Simulation summary

* Sr2C2O (Pnma), (001) surface plane: RPBE adsorption energy of N by RPBE 0.22 eV
* WNbO5 (C2/c): r2SCAN+U energy of a vacancy of O in a face 3.88 eV